With r²SCAN, we obtain for an In atom (bonded to 5 O and 1 H; to 5 O without the defect; 2.29 Å from the defect) at an O vacancy holding one H (charge -1; as H on metal; the missing O was bonded to 3 In; nearest metals In at 2.0 Å, In at 2.1 Å, In at 2.3 Å, In at 3.1 Å and In at 3.3 Å) in amorphous In-Ga-Zn oxide (In:Ga:Zn = 4:1:1) (remark: not checked against measurements; a learned potential made the glass; metals trap two of the electrons, and in HSE06 such forms are almost never as stable as charge +1; includes a lasting rearrangement of the glass; without the cell's charged background, about 0.2 eV higher per unit of positive charge; with the core hole its sign may differ) an initial-state In 1s binding energy relative to the average for indium in the defect-free film of -0.17 eV and an In 1s BE shift (initial state only, same atom, defective minus pristine) of -0.03 eV.

With r²SCAN, we obtain for the Mn–Mn solute pair (both atoms on Rh lattice sites) in rhodium metal (Rh) in Fm3̄m (108-site supercell, 2.71 Å apart, on lattice sites 2.69 Å apart, sharing 4 host neighbours, antiparallel moments) (remark: this method missed its lab check on indium's pairs in Cu and Ag; this functional magnetizes the host in some of these cells, perhaps spuriously) a binding energy Eb (positive values indicate an attractive interaction) of -0.022 eV.

With r2SCAN+rVV10, we obtain for the Co monomer on Al(111) with a quarter of the first-layer atoms replaced by Bi (remark: the added element's arrangement is assumed) a d_min(adatom–Al) at the saddle point of the lowest-energy hopping path of 2.28 Å, an adatom height at the transition state of the easiest hop, relative to the clean surface's outermost atom of 0.47 Å and an absolute Hirshfeld spin moment of the adatom at the saddle point of the easiest hop of 1.41 μ_B.

Calculations on P on Si's site next to Sn on Si's site in alpha-quartz SiO2 in P3221 (net spin 0 μB at charge +1 and 1 μB at charge 0) with HISS (remark: such values missed their lab check) yield a vertical emission energy for radiative capture of an electron by the defect in charge state +1 of 1.27 eV, a vertical defect-to-conduction-band transition energy, initial charge 0 of 5.55 eV, an Eem for hole capture at q = 0 (vertical, if radiative) of 3.42 eV and a Franck-Condon photoionization energy for hole release from charge +1 of 7.70 eV.

With DD-PBE0 on HSE06 geometries, we obtain for the silicon-sulfur pair (Si_{Hf}–S_{O}) in baddeleyite-type hafnia (charge -1, spin 1/2, on the O site with 4 Hf at a mean 2.20 Å, about C1 symmetry, nucleus: O with 3 Hf at 2.04 to 2.18 Å, 4.84 Å from the atom with the most spin) (remark: this charge is never the stable one) a ¹⁷O hyperfine coupling (Axx + Ayy + Azz)/3 of -10.5 MHz, an axial component of the ¹⁷O hyperfine tensor, (A∥ − A_iso)/2 of -2.63 MHz, an e²qQ/h for ¹⁷O of 1.01 MHz and a site spin magnetisation (Voronoi-cell integration) of 0.026 electrons.

Calculations on the reaction Mo(N(CH3)2)4* + O* → Mo(CH3NCH2)(N(CH3)2)3* + OH* on Mo(321) precovered with 10.8 O per nm² (1.67 nm² cell) with RPBE//rev-vdW-DF2 (remark: the layer rearranges into a higher form than its reference, and a lower one may exist; the clean surface's cell may differ in width) yield a change in transition-state energy from the clean surface, with both energies relative to the gas of 2.48 eV.

With r²SCAN, we obtain for an O atom (bonded to 1 In and 3 Zn; 2.92 Å from the defect) at an O vacancy (charge +2; the missing O was bonded to 1 In and 3 Zn; nearest metals Zn at 2.1 Å, Zn at 2.1 Å, In at 2.5 Å, Zn at 2.8 Å and In at 3.3 Å) in amorphous In-Zn oxide (In:Zn = 1:3) (remark: not checked against measurements; a learned potential made the glass; without the cell's charged background, about 0.2 eV higher per unit of positive charge; with the core hole its sign may differ) an initial-state O 1s binding energy relative to the average for oxygen in the defect-free film of 0.09 eV and an O 1s BE shift (initial state only, same atom, defective minus pristine) of -0.14 eV.

With r2SCAN with semicore states, we obtain for an In atom (bonded to 6 O at 2.13 to 2.26 Å) in a-InZnO (In:Zn = 1:2) (defect-free, quenched sample 3) (remark: such values missed their lab check, which had only other elements; a learned potential made the glass) a ¹¹⁵In nuclear quadrupole coupling constant (C_Q) of -127 MHz.

Calculations on an ordered monolayer of the amine C10H6F17N (R-NH2 → RNH2*, R = 1H,1H,2H,2H-perfluorodecyl) on clean Pt(111) single-crystal surface (3 molecules per nm², 1 per cell) with optB88-vdW on rev-vdW-DF2 geometries (remark: not checked against measurements) yield an average reaction energy per adsorbate (uncoated surface and gas as reference, negative = favourable) of -2.35 eV.

Calculations on manganese-doped P6₃mc ZnO with 1.39% substitution on the zinc sublattice (5.9×10²⁰ dopant atoms/cm³) (periodic array of neutral dopants, at the undoped r2SCAN lattice, no spin-orbit coupling) with LAK on r2SCAN geometries (remark: not checked against measurements) yield a total spin moment per impurity of 5 μ_B, a Mn local moment of 4.43 μ_B and a magnetic moment on the atoms neighboring Mn of 0.23 μ_B.

Calculations on the reaction Ru(Cp)* → Ru(cyclo[CCHCHCHCH])* + H* on Ru(0001) with harmonic transition-state theory on optB88-vdW//rev-vdW-DF2 (remark: the same calculation in rev-vdW-DF2 missed its lab check on barriers; an adsorbate's ring lies on the surface, and has nearly left its metal) yield a log10 of the backward rate constant in site⁻¹ s⁻¹ at 300 °C and unit coverages of 3.8.

With PBE0-D3(BJ)//ωB97X-D3(BJ), we obtain for the gas-phase formation of HfH₃F and HF from HfH₂F₂ and H₂ by protonolysis (remark: the same calculation in ωB97M-V missed its lab check on transition metals' reaction enthalpies) a reaction enthalpy ΔHr (298 K) of 226.2 kJ/mol.